Within rev-vdW-DF2//r2SCAN+rVV10, the reaction OMe* → O* + CH3* (ligand's decomposition on a metal; following MeOH → OMe* + H) on clean (110) surface of Mo (in-plane supercell area 1.12 nm²) (remark: not checked against measurements) is found to have a Δ_rE of -1.41 eV.
An O atom (of a hydroxyl; neighbours Zn at 2.00 Å (which has 5 O), Zn at 2.07 Å (4 O), In at 2.16 Å (6 O); H at 0.994 Å; 0.99 Å from the defect) at interstitial H (charge +1; as a hydroxyl; nearest metals Zn at 2.3 Å, Zn at 2.4 Å, Zn at 2.5 Å, In at 2.5 Å and In at 2.7 Å) in non-crystalline InGaZnO₄ was studied in r2SCAN with a full core hole (remark: such values missed their lab check; a learned potential made the glass), where its O K-edge XANES onset shift (same atom, with defect minus without) equals 2.18 eV and its O K-edge absorption centroid shift relative to the same atom without the defect equals 1.10 eV.
the MoF₆/RuAl(110) adsorption system with a bare substrate (coverage 1.00 per nm², reacted: split into MoF5 (on Al and Ru) and F (on Al and Ru), 1 Mo-F bond opened) was studied in vdW-DF2 (remark: the same calculation in r2SCAN+rVV10 missed its lab check; other products may be lower), where its reactive chemisorption energy, gas-phase reference (negative = exothermic) equals -3.33 eV.
C_Hf in monoclinic HfO₂ (1×10²⁰ cm⁻³ neutral defects, carbon relaxed off-site into a vacancy–interstitial-like configuration) was studied in PBEsol (partly with r2SCAN force constants) + T-matrix and Boltzmann transport (remark: the same calculation in r2SCAN missed its lab check; the host's anharmonic force constants fit less well than usual), where its average rate of phonon scattering by defects at 1.5 THz from bond-stiffness changes alone equals 16 ns⁻¹, its average rate of phonon scattering by defects at 2 THz from bond-stiffness changes alone equals 66 ns⁻¹, its average rate of phonon scattering by defects at 3 THz from bond-stiffness changes alone equals 120 ns⁻¹, its average rate of phonon scattering by defects at 4 THz from bond-stiffness changes alone equals 110 ns⁻¹, its average rate of phonon scattering by defects at 6 THz from bond-stiffness changes alone equals 130 ns⁻¹ and its average rate of phonon scattering by defects at 8 THz from bond-stiffness changes alone equals 140 ns⁻¹.